First-principles data

| Formula | System | Functional | Result |
|---|---|---|---|
| Ge(111) whose top-layer Ge atoms each carry one H | etch step (*Ge)3GeCl + H2O(g) → (*Ge)2GeCl(OH) + *GeH (H2O breaking the Ge-Ge back bond), 1.25 nm² cell | r2SCAN+rVV10 | length of the Ge–O bond formed in the reaction, in the product geometry 1.80 Å; length of the Ge–H bond formed in the reaction, in the product geometry 1.55 Å |
| hydroxylated α-Al2O3(0001), with 15.3 bridging OH per nm² | reaction O-H* + Ge(OEt)4 → O-Ge(OEt)3* + EtOH (first ligand exchange), 1.37 nm² cell | r2SCAN+rVV10 | product bond length r(Ge–O) for the newly formed bond 1.73 Å |